{"compound": "methylated a-SiO2 (SiOCH model) with 2.8 Si-CH3 and 1.4 OH per nm²", "system": "reaction O-H* + SiH2(NEt2)2 → O-SiH2(NEt2)* + HNEt2 (SiH2(NEt2)2 = bis(diethylamino)silane) at a full inhibitor layer of (dimethylamino)trimethylsilane (bound by SiMe3(NMe2) + H* → SiC3H9* + C2H7N; 0.7 per nm²), 1.45 nm² supercell", "method": "ωB97M-V//r2SCAN+rVV10", "remark": "not checked against measurements; one patch of a glass that a learned potential made; the slab may have a lower form", "overall reaction energy, separated reactants to separated products [eV]": -0.42}